First-principles data

Ac$_2$HfMgO$_6$ (#14) by DFT (PBEsol) -> mass per unit volume 9.28 g/cm³
perovskite potassium trifluoromagnesate (#221) by r2SCAN+rVV10 -> mass per unit volume 3.21 g/cm³, E$_{hull}$ (compound itself excluded from the hull) -27 meV atom⁻¹, cohesive energy E$_c$ 4.70 eV atom⁻¹ [experimental value: density = 3.15 g/cm³ (perovskite, single crystal, 293 K, bulk density)]